Computed values

| formula | space group | method | remark | calculated bandgap [eV] |
|---|---|---|---|---|
| Ni16Dy6Si7 | No. 225 | r²SCAN | 4f levels left out | 0.00 |
| BeGeSi29N40 | No. 6 | HSE06 | - | 4.40 |